Computed values

formula, system, theory, remark, result
adsorbate-free Ru (0001) facet, "surface Ru atom (bonded to H and 9 Ru; level with the adsorbate-free surface's top heavy atom; one of 4 alike) beside intact adsorbed Hf(NEt2)4, areal coverage of 0.63 per square nanometer", r2SCAN+rVV10, -, bond length Ru-H 1.99 Å; shortest bond length Ru-Ru 2.55 Å; longest bond length Ru-Ru 2.72 Å
bare RuAl(110), "surface Ru atom (bonded to H, 6 Al and 4 Ru; level with the adsorbate-free surface's top heavy atom) beside intact adsorbed dicobalt hexacarbonyl tert-butylacetylene, coverage 1.00 per nm²", r2SCAN+rVV10, "partly dissociated, with a bond stretched by over 18%; at best metastable, as a reacted form is lower", bond length Ru-H 1.98 Å; shortest bond length Ru-Al 2.52 Å; longest bond length Ru-Al 2.59 Å; shortest bond length Ru-Ru 2.98 Å; longest bond length Ru-Ru 3.05 Å